| compound | space group | system | functional | remark | energy measured from that of the P-6m2 ordering with an unlike-pair fraction of 100% [meV atom⁻¹] |
|---|---|---|---|---|---|
| Mg4As2S | P3m1 | P3m1 ordering, 25% unlike pairs | DFT (r2SCAN) | doubtful: it includes the strain energy of another functional's geometry | 121.0 |